Calculated properties

At the r²SCAN level, Ag₃OsI₂F₆ in C2/m, No. 12 shows a mean atoms-in-molecules (AIM) charge on Ag of 0.50 e, a mean atoms-in-molecules (AIM) charge on Os of 2.73 e, a mean atoms-in-molecules (AIM) charge on I of -0.23 e and a mean atoms-in-molecules (AIM) charge on F of -0.63 e.

At the r²SCAN level, Sr₅W₂N₇ in P-1, No. 2 shows an average Bader volume per Sr atom of 18.4 Å³, an average Bader volume per W atom of 13.4 Å³ and an average Bader volume per N atom of 19.2 Å³.

At the r2SCAN+U level, Ba₄NdMn₃O₁₂ in R-3m, No. 166 (remark: 4f moments left out) shows a volume scaling exponent of the magnetic moment of 0.72 and a bulk modulus −V(∂P/∂V) of 113 GPa.

At the r2SCAN+rVV10 level, TaSe3 in P21/m shows an ε_2 at 3 eV excluding the intraband (Drude) term of 6.9 and an ε_2 at 5 eV excluding the intraband (Drude) term of 11.

At the r2SCAN+U shifted to the HSE06 gap level, Mn₂SnO₄ (manganese orthostannate) in Imma, No. 74 shows a refractive index along the a axis at 589 nm of 1.99, a refractive index along the b axis at 589 nm of 2.03 and a n (E ∥ c, λ = 589 nm) of 2.02.

At the r²SCAN level, Ba₄RhAu in P2₁/c, No. 14 shows a PDOS(E_F) of barium 5d orbitals per eV per atom of Ba of 0.37, a PDOS(E_F) of rhodium 4d orbitals per eV per atom of Rh of 0.093 and a PDOS(E_F) of gold 5d orbitals per eV per atom of Au of 0.014.

According to r2SCAN+rVV10, InSn₂Bi in P4/mmm, No. 123 has a 5p orbital population per Sn atom (occupied states) of 2.3, a tin 5p band centre (filled states only, Fermi level at zero) of -3.13 eV, a 6s orbital population per Bi atom (occupied states) of 1.9, a bismuth 6s band centre (filled states only, Fermi level at zero) of -10.83 eV, a 6p orbital population per Bi atom (occupied states) of 3.0 and a bismuth 6p band centre (filled states only, Fermi level at zero) of -3.05 eV.

At the r²SCAN level, MgRh₃(SO₄)₆ in R3, No. 146 shows a total magnetic moment per atom of 0.0 μB/atom.

According to r2SCAN+U, CuCoP₂O₇ in P1, No. 1 has a bulk modulus B_0 of 99 GPa.

According to r²SCAN, Lu3Ni5O12 in Ia-3d has a paramagnetic Curie–Weiss temperature of -214 K.

According to r²SCAN, Ti₂Sn in P6₃/mmc, No. 194 (remark: metallic, and in good metals electrons carry most of the heat) has a bulk modulus divided by modulus of rigidity of 1.82, a longitudinal sound velocity v_L of 5.69 km/s, a transverse acoustic velocity of 3.20 km/s, a v_m of 3.56 km/s, a θ_D of 404 K and a lower limit of lattice thermal conductivity of 0.97 W m-1 K-1.

At the r²SCAN level, LaPd6B in R-3m shows a V/N of 17 Å³ per atom.

According to r2SCAN+rVV10, V₅Te₈ in P-3m1, No. 164 has a DOS at E_F of 0.68 per eV per atom.

According to r2SCAN+rVV10, C₄H₄N₄O₂Zn in P2₁/c, No. 14 has a first-order pressure coefficient of the electronic gap of -189 meV/GPa, a calculated hydrostatic deformation potential of the gap (dE_g/dlnV) of 3.22 eV, a calculated volume deformation potential of the minimum direct band gap of 3.22 eV and a bulk modulus −V(∂P/∂V) of 17.1 GPa.

At the r²SCAN level, La₂PdAg₃ in Pmm2, No. 25 shows an ε_2 at 0.5 eV excluding the intraband (Drude) term of 48, an ε_2 at 0.75 eV excluding the intraband (Drude) term of 44, an ε_2 at 1 eV excluding the intraband (Drude) term of 38, an ε_2 at 1.25 eV excluding the intraband (Drude) term of 29, an ε_2 at 1.5 eV excluding the intraband (Drude) term of 17 and an ε_2 at 2 eV excluding the intraband (Drude) term of 9.5.

At the r²SCAN level, RuPt₂Sn₄ in R-3m, No. 166 shows a bare conduction-electron plasma energy E_p of 5.20 eV, a minimum unscreened ħω_p over polarizations of 3.73 eV, a lowest plasmon excitation energy of 15.05 eV, a solar absorptance of an opaque sample of 42 %, a VLT (10 nm film) of 25 % and a width of the hyperbolic region of 0.00 eV.

At the r2SCAN+U level, Rb2NaTiF6 in Immm shows a m(Ti) of 0.72 μ_B.

According to r²SCAN, Ti₅MoGa₂ in P-4m2, No. 115 has a magnitude of the Ga quadrupole coupling constant of 3.98 MHz and a highest pure quadrupole resonance frequency of gallium of 2.05 MHz.

At the r2SCAN+rVV10 level, Ba₃Ag₂Sb₄ in C2/m, No. 12 shows a shear modulus μ of 18.9 GPa, a modulus of elasticity of 48.9 GPa, a Poisson's ratio of 0.29, a crystal density of 6.26 g/cm3, a bulk modulus −V(∂P/∂V) of 37.3 GPa and a universal anisotropy index (5G_V/G_R + K_V/K_R − 6) of 0.73.

At the r²SCAN level, La₃CuIn₃ in C2/m, No. 12 shows a worst-axis ρ_0λ of 62.0 ×10⁻¹⁶ Ω m².

At the r2SCAN shifted to the HSE06 gap level, Ba₄TiRu₃O₁₂ in R-3m, No. 166 shows an index of refraction at 589 nm for light polarized perpendicular to the c-axis of 2.17 and a n (E ∥ c, λ = 589 nm) of 3.32.

At the r²SCAN level, Sr₂GaTcO₆ in Fm-3m, No. 225 shows a main component V_zz of the EFG tensor at Sr of 0.00 ×10²¹ V/m², a main component V_zz of the EFG tensor at Ga of 0.00 ×10²¹ V/m², a main component V_zz of the EFG tensor at Tc of 0.00 ×10²¹ V/m², a main component V_zz of the EFG tensor at O of 6.62 ×10²¹ V/m², an EFG asymmetry parameter η at the O site of 0.00 and a magnitude of the O quadrupole coupling constant of 4.10 MHz.

According to r²SCAN, Ca₂CoIr₃Ga₄ in P-4m2, No. 115 has a worst-axis ρ_0λ of 43.2 ×10⁻¹⁶ Ω m².

According to r2SCAN+U+rVV10, AgPb₂MnCl₈ in P2/m, No. 10 has a shortest Ag–Cl distance of 2.48 Å, a shortest Mn–Cl distance of 2.48 Å and a shortest Pb–Cl distance of 2.82 Å.